{"compound": "NaBH4", "space_group": "P42/nmc", "method": "AM05", "cell volume per atom [Å³/atom]": 9}
{"compound": "Ge2Si3C3Sn2", "space_group": "R3m", "method": "rev-vdW-DF2", "cell volume per atom [Å³/atom]": 17}
{"compound": "Ga3PSb2", "space_group": "I-4m2", "method": "RPBE", "cell volume per atom [Å³/atom]": 28}
{"compound": "ZrSn3O8", "space_group": "I-42m", "method": "PBE", "cell volume per atom [Å³/atom]": 12}